Calculated properties

compound & symmetry & theory & remark & result \\
\hline
praseodymium cobalt silicide (PrCoSi) & P4/nmm, tetragonal & DFT-r2SCAN & 4f moments left out & largest site-resolved magnetic moment 0.86 μ_B; J$_s$ 0.00 T; absolute DOS spin polarization at E$_F$ 0.00 %; E(lowest non-FM order) − E(FM) -9 meV per magnetic atom \\
Ti13Nb3As12 & R3 & DFT-r2SCAN & the magnetic order is undecided & largest site-resolved magnetic moment 0.42 μ_B; J$_s$ 0.01 T; absolute DOS spin polarization at E$_F$ 1 %; E(lowest non-FM order) − E(FM) 0.0 meV per magnetic atom \\
cobalt iron telluride (CoFe$_4$Te$_4$) & Pmm2, orthorhombic & DFT-r2SCAN & - & largest site-resolved magnetic moment 3.07 μ_B; J$_s$ 0.00 T; E(lowest non-FM order) − E(FM) -115.9 meV per magnetic atom \\
Ba3VSe5 & Pnma & r2SCAN+rVV10 & - & largest site-resolved magnetic moment 0.95 μ_B; J$_s$ 0.00 T; E(lowest non-FM order) − E(FM) -3 meV per magnetic atom \\
lithium vanadium fluoride (Li$_2$VF$_6$) & P4$_2$/mnm, tetragonal & r2SCAN+rVV10 & the magnetic order is undecided & largest site-resolved magnetic moment 0.77 μ_B; J$_s$ 0.13 T; E(lowest non-FM order) − E(FM) 0.0 meV per magnetic atom \\
copper tantalum oxide (Cu$_5$TaO$_6$) & C2/m, monoclinic & r2SCAN+U+rVV10 & - & largest site-resolved magnetic moment 0.68 μ_B; J$_s$ 0.00 T; E(lowest non-FM order) − E(FM) -5 meV per magnetic atom \\
TcSi$_{23}$O$_{44}$(BO$_3$) & P1, triclinic & DFT-r2SCAN & the magnetic order is undecided & largest site-resolved magnetic moment 2.40 μ_B; J$_s$ 0.05 T; E(lowest non-FM order) − E(FM) 0.0 meV per magnetic atom \\
EuCu6HfSb6F42 & R-3 & DFT-r2SCAN & the magnetic order is undecided & largest site-resolved magnetic moment 6.49 μ_B; J$_s$ 0.09 T; E(lowest non-FM order) − E(FM) 0.0 meV per magnetic atom \\
silver iron selenide (AgFeSe$_2$) & Ibam, orthorhombic & DFT-r2SCAN & - & largest site-resolved magnetic moment 3.34 μ_B; J$_s$ 0.00 T; E(lowest non-FM order) − E(FM) -462 meV per magnetic atom \\
copper nickel telluride (Cu$_3$NiTe$_8$) & R$\bar{3}$, rhombohedral & DFT-r2SCAN & - & largest site-resolved magnetic moment 0.67 μ_B; J$_s$ 0.03 T; absolute DOS spin polarization at E$_F$ 24 %; E(lowest non-FM order) − E(FM) 17 meV per magnetic atom \\
ferrous nitrate (Fe(NO$_3$)$_2$) & Pbca, orthorhombic & r2SCAN+U+rVV10 & - & largest site-resolved magnetic moment 3.52 μ_B; J$_s$ 0.44 T; E(lowest non-FM order) − E(FM) 1 meV per magnetic atom \\
vanadium rhenium nitride (VReN$_3$) & Cmcm, orthorhombic & DFT-r2SCAN & - & largest site-resolved magnetic moment 0.87 μ_B; J$_s$ 0.24 T; absolute DOS spin polarization at E$_F$ 50 %; E(lowest non-FM order) − E(FM) 9 meV per magnetic atom \\
strontium magnesium vanadium oxide (Sr$_4$MgV$_3$O$_{13}$) & P$\bar{1}$, triclinic & r2SCAN+U & - & largest site-resolved magnetic moment 0.80 μ_B; J$_s$ 0.00 T; E(lowest non-FM order) − E(FM) -2 meV per magnetic atom \\
Ca16La7BeSb8O48 & P1 & r2SCANh & the magnetic order is undecided & largest site-resolved magnetic moment 0.22 μ_B \\
calcium gadolinium bismuth oxide (CaGd$_4$Bi$_4$O$_{13}$) & C2/m, monoclinic & DFT-r2SCAN & the magnetic order is undecided & largest site-resolved magnetic moment 6.88 μ_B; J$_s$ 0.20 T; E(lowest non-FM order) − E(FM) -2 meV per magnetic atom \\
Mn$_5$RhIr$_4$Pd intermetallic & P4/nmm, tetragonal & DFT-r2SCAN & - & largest site-resolved magnetic moment 3.83 μ_B; J$_s$ 0.00 T; absolute DOS spin polarization at E$_F$ 0.00 %; E(lowest non-FM order) − E(FM) -190 meV per magnetic atom \\